Simulation summary

Si(001)-(2×1) with no spectator adsorbates around the reaction site, reaction H* + H* → H2(g) (recombinative desorption) at the two atoms of one dimer (Ge-H and Ge-H), surface supercell of 2.36 nm² by transition-state theory on HSE06-D3(BJ)//r2SCAN+rVV10 (remark: r2SCAN+rVV10 missed its lab check on barriers; a higher saddle may lie on the way; other bonds change too; the surface rearranged as it relaxed) → decadic logarithm of the kinetic constant for passing over the barrier, k in s⁻¹, at 400 °C -1.0, decadic logarithm of the kinetic constant for passing over the barrier, k in s⁻¹, at 600 °C 2.4, decadic logarithm of the kinetic constant for passing over the barrier, k in s⁻¹, at 800 °C 4.5, decadic logarithm of the kinetic constant for passing over the barrier, k in s⁻¹, at 1000 °C 6.0
clean Si(001)-(2×1) surface, reaction SiHCl3(g) → SiHCl2* + Cl* (dissociative adsorption; the two halves go to the two atoms of one dimer) at whichever two nearby dimer atoms give the lowest path (bare Si and bare Si), surface supercell of 2.36 nm² by transition-state theory on r2SCAN+rVV10 (remark: this method missed its lab check on barriers; a barrierless path may exist) → log₁₀ of the first-order rate constant for reaction from the adsorbed state, in s⁻¹, at 800 °C 11.2, log₁₀ of the first-order rate constant for reaction from the adsorbed state, in s⁻¹, at 1000 °C 11.3
OH-terminated amorphous SiO$_2$ (4.1 OH nm⁻²), etch step (*O)2SiF2 + H2O(g) + H2O(g) → (*O)SiF2(OH) + *OH + H2O(g) (H2O breaking the Si-O back bond, with a second H2O as the proton's relay; once the site has reacted with 1 HF), Si site with initial bond lengths Si-F 1.57, 1.58 Å and Si-O 1.60, 1.61 Å, breaking the 1.61 Å bond, 1.45 nm² cell by transition-state theory on RPBE//r2SCAN+rVV10 (remark: r2SCAN+rVV10 missed its lab check on barriers; one patch of a glass that a learned potential made; one site of one small amorphous model; the surface is metastable, as it has a lower form) → base-10 logarithm of the first-order rate constant in s⁻¹ for reaction of the adsorbed reactant at 25 °C -10.6, base-10 logarithm of the first-order rate constant in s⁻¹ for reaction of the adsorbed reactant at 250 °C -1.6, base-10 logarithm of the first-order rate constant in s⁻¹ for reaction of the adsorbed reactant at 600 °C 3.1